Calculations on tetragonal TaNb2B2 (P4/mbm) with r²SCAN yield a reflectivity (450 nm) of 52 %, a reflectivity (550 nm) of 54 %, a reflectivity (633 nm) of 53 % and a reflectivity (650 nm) of 53 %. Calculations on trigonal Rb3Ho(AsO4)2 (P-3m1) with HSE (remark: 4f levels left out) yield a calculated VBM–CBM gap of 5.72 eV. Calculations on tetragonal CoGaSn (I4/mmm) with r²SCAN yield a magnetic moment of 0.00 Bohr magnetons per atom. With r²SCAN, we obtain for tetragonal ScHf2Rh3 (P4/mmm) an electronic density of states at the Fermi level N(EF) of 0.80 per eV per atom. Calculations on NaCrHfO4 (Imma) with r2SCAN+U yield a Cr quadrupolar coupling constant CQ (absolute value) of 6.01 MHz, a highest nuclear quadrupole resonance frequency of chromium of 3.15 MHz, a principal EFG component Vzz at the Hf site of -35.0 ×10²¹ V/m², a (Vxx − Vyy)/Vzz at the Hf site of 0.13, a Hf quadrupolar coupling constant CQ (absolute value) of 2848 MHz and a highest nuclear quadrupole resonance frequency of hafnium of 609 MHz. With r²SCAN, we obtain for rhombohedral SrHfP2 (R3m) an electronic density of states at the Fermi level N(EF) of 0.11 per eV per atom. Calculations on K2Si4O9 (P-1) with r2SCAN shifted to the HSE06 gap yield a refractive index along a* (λ = 589 nm) of 1.49, a 589 nm refractive index for polarization 46° off the c-axis of 1.49 and a principal refractive index at 589 nm (27° from b) of 1.50. With r²SCAN, we obtain for Zn4SeS3 (P-43m) a Zn 3d orbital occupancy per atom of 10, a centre of gravity of the occupied Zn 3d states with respect to the top of the valence band of -6.23 eV, a Se 4p orbital occupancy per atom of 5.2, a centre of gravity of the occupied Se 4p states with respect to the top of the valence band of -2.23 eV, a S 3p orbital occupancy per atom of 5.2 and a centre of gravity of the occupied S 3p states with respect to the top of the valence band of -2.73 eV. With r2SCAN+U, we obtain for triclinic CoV3Sb2(PO4)6 (P1) a calculated VBM–CBM gap of 0.30 eV. With HSE, we obtain for triclinic NaYbP2S6 (P-1) a calculated VBM–CBM gap of 0.82 eV. Calculations on orthorhombic Pd5Cu2Al (Pbam) with r²SCAN yield a plasma frequency ωp of 4.40 eV, an RMS Fermi velocity of 6.50 ×10⁵ m/s, a product of resistivity and mean free path of 17.5 ×10⁻¹⁶ Ω m², a smallest intraband plasma frequency of 4.07 eV, a Drude plasma energy (maximum over directions) of 4.98 eV and a ρ0λ along the best axis of 13.5 ×10⁻¹⁶ Ω m². Calculations on tetragonal Co2Zr3B2N3 (I4/mmm) with r²SCAN yield an avg. Bader vol. (Co) of 10.2 Å³, an avg. Bader vol. (Zr) of 11.6 Å³, an avg. Bader vol. (B) of 6.0 Å³ and an avg. Bader vol. (N) of 12.9 Å³. With r2SCAN+U+rVV10, we obtain for monoclinic RbMnInCl4 (P21/m) a heat of formation of -1.59 eV per atom. With r²SCAN, we obtain for ZrCoAs (Pnma) (remark: metallic, and in good metals electrons carry most of the heat) a Pugh ratio (K/G) of 1.78, a longitudinal wave speed cL of 5.98 km/s, a shear wave velocity of 3.39 km/s, a mean sound speed of 3.77 km/s, a Debye temperature (ΘD) of 455 K and a minimum lattice contribution to the thermal conductivity of 1.2 W/(m·K). Calculations on Ti4V2Si3C3 (C2/c) with r²SCAN yield an electronic density of states at the Fermi level N(EF) of 0.43 per eV per atom. Calculations on tetragonal TaMn4Ni15 (P4/mmm) with r²SCAN yield a V/N of 11.4 Å³/atom.